First-principles data

Q: What does HSE06@PBE give for a (0001)-oriented slab of lithium metaniobate (about 9 Å thick, with H for the outermost Li)?
A: The IP is 9.05 eV.